Computed values

Within r2SCAN, a Zn atom (bonded to 3 O; 1.44 Å from the defect) at an O vacancy holding one H (charge -1; as H on metal; the missing O was bonded to 1 Ga and 3 Zn; nearest metals Zn at 1.4 Å, Zn at 1.4 Å, Zn at 1.6 Å, Zn at 3.4 Å and Zn at 3.4 Å) in amorphous multicomponent oxide with In, Ga and Zn cations in a mole ratio of 1:3:6 (remark: such values missed their lab check; a learned potential made the glass; metals trap two of the electrons, and in HSE06 such forms are almost never as stable as charge +1) is found to have a C_Q(⁶⁷Zn) of 21.4 MHz and a η_Q of 0.70.
Within LAK on r2SCAN geometries, an In atom (bonded to 5 O at 2.11 to 2.17 Å) in low-density a-InGaZnO4 (ρ = 5.53 g/cm³) (no defects, quench #4) (remark: such values missed their lab check, which had only other elements; a learned potential made the glass) is found to have a ¹¹⁵In C_Q of 179 MHz.
substitutional Ru on the Ir site in amorphous Ir45Ta55 (avg. over sites) was studied in RPBE on r2SCAN geometries (remark: the same calculation in r2SCAN missed its lab check; a learned potential made the glass; only 2 sites gave a value; sites were chosen for an easy hop of the host's atom), where its activation energy of the vacancy hop relative to that of Ir itself (difference in barriers minus vacancy binding) equals -0.05 eV.
Within HSE06-D3(BJ)//r2SCAN+rVV10, the reaction N-MoCl4* + N2H4 → N-MoCl3(NHNH2)* + HCl (co-reactant's ligand exchange; following N-H* + MoCl5 → N-MoCl4* + HCl; the grafted Mo is bonded to one N of the surface; one surface proton has also moved) on β-Si3N4 (0001) surface with NH2 and NH densities of 6.0 and 6.0 nm⁻², respectively (periodic surface cell, 1.50 nm²) (remark: r2SCAN+rVV10 missed its lab check on barriers; a lower path may exist; the saddle may be that of another motion) is found to have an activation energy from the adsorbed state of 1.19 eV, an apparent barrier referenced to separated reactants of 0.27 eV, a reverse activation barrier with an intermediate as starting state of 0.71 eV and a max(E_j − E_i) over all states i and later states j of the reaction path, including the desorbed state of 1.58 eV.
The reaction Si-H* + Hf(NEtMe)4 → Si-Hf(NEtMe)3* + HNEtMe (ligand exchange on a hydrogen-ended surface) on Si(111), with one H on each top Si atom (1.15 nm² cell) was studied in RPBE//r2SCAN+rVV10 (remark: not checked against measurements), where its max(E_j − E_i) over all states i and later states j of the reaction path, including the desorbed state equals 1.71 eV.
H2S on am-SiO2 with a surface Si-CH3 concentration of 4.1×10¹⁴ cm⁻² (molecular adsorption, coverage 0.69 nm⁻²) was studied in CCSD(T)-corrected RPA+rSE//r2SCAN+rVV10 (remark: not checked against measurements; one small patch, and a learned potential made the glass), where its E_ad (negative values indicate attraction to the surface) equals -0.34 eV.
Within optB88-vdW//rev-vdW-DF2, MoI adsorbed on Mo(110) with an N precoverage of 10.7 nm⁻² (cell cross-section 1.12 nm^2) (remark: the same calculation in rev-vdW-DF2 missed its lab check on clean surfaces; the layer rearranges into a lower form than its reference) is found to have a formation energy w.r.t. Mo(s) + HI(g) + H2(g) of -2.31 eV.
oxygen vacancy near the a-La2O3/a-SiO2 interface (1.8 Å into the amorphous La2O3 from interface 1, total charge 0, reaction: the O vacancy + H2 → 2 H on its cations) was studied in HSE06 + transition-state theory with a kT/h prefactor (remark: one path at one site in one model; a lower spin state wasn't relaxed; not checked against measurements), where its log10(k_forward [s⁻¹]), ZPE included, at 125 °C equals 10.0 and its log10(k_forward [s⁻¹]), ZPE included, at 400 °C equals 11.4.
An N atom (bonded to C and N, and to Hf of the surface) of intact adsorbed 1,2,4-triazole on hydroxylated monoclinic HfO2(-111), with 2.3 terminal OH and 2.3 bridging OH per nm² (coverage 0.76 per nm²) was studied in r2SCAN ΔSCF on r2SCAN+rVV10 geometries (remark: not checked against measurements), where its core-level N 1s binding-energy shift (relative to N bonded to C and N in gaseous triazole) equals -0.36 eV, its initial-state part of the N 1s shift (relative to N bonded to C and N in gaseous triazole) equals 1.12 eV and its final-state (screening) part of the N 1s shift (relative to N bonded to C and N in gaseous triazole) equals -1.48 eV.
Within rev-vdW-DF2, Ni(EtCp) adsorbed on Si-terminated NiSi2(111) (remark: this method missed its lab check) is found to have a formation energy w.r.t. Ni(s) + CH4(g) + H2(g) of 5.55 eV.
acid hydrolysis of the Si–O bond in the SiO2 cluster model Si(OSiH3)(OH)F-OSiH3 by aqueous H3O⁺ (associative pathway, 3 additional explicit waters, etchant concentration 1 mol/L) was studied in PBE0-D3(BJ)/SMD//B3LYP-D4 (remark: this method missed its lab check; probably too high, as the hydronium must stay beside the bond), where its Δ‡G at 25 °C (greatest increase from the reactants or any preceding local minimum) equals 81.1 kJ/mol and its lg(k/s⁻¹) per bond from Eyring theory at 25 °C and c(etchant) = 1 mol/L equals -1.4.
cleavage of the Si–C bond in SiF3-CH3, a molecular model of low-k organosilicate glass, by the NH2O⁻ ion in water (associative pathway, 3 additional explicit waters, etchant concentration 1 mol/L) was studied in ωB97M-V/SMD//B3LYP-D4 (remark: this method missed its lab check), where its Gibbs free energy of the reactant complex relative to the separated reactants at 25 °C equals 29.8 kJ/mol, its Gibbs free energy of the first transition state (Si-O bond formation and H transfer) relative to the separated reactants at 25 °C equals 32.5 kJ/mol, its ΔG of the first intermediate (adduct) vs. separated reactants at 25 °C equals -58.4 kJ/mol, its Gibbs free energy ΔG at 25 °C of the second transition state, in which the Si–O bond forms and hydrogen is transferred, referenced to infinitely separated reactants equals 65.5 kJ/mol, its relative free energy at 25 °C of the adduct formed as the second intermediate, with the sum of the isolated reactants set to zero equals -23.2 kJ/mol and its Gibbs energy of the third transition state relative to the separated reactants (Si-C breaks and H transfer, 25 °C) equals 53.0 kJ/mol.